First-principles data

With rev-vdW-DF2, we obtain for the dissociation step *Co(CH₂CHCH)(CO)₃ → *Co(CO)₃ + *CH₂CHCH on the (100) facet of CoSi terminated by both Co and Si (remark: this method missed its lab check; no saddle, as the path falls straight to the products; the top lies below the separated reactants or products) an energy barrier of the proposed pathway from the adsorbed reactant of -0.09 eV.

With ωB97M-V//ωB97X-D3(BJ), we obtain for dissociative electron attachment to gas-phase SiFClBr₂ yielding SiFBr₂⁻ + Cl (remark: not checked against measurements) a thermodynamic threshold (T = 0 K) of 1.66 eV.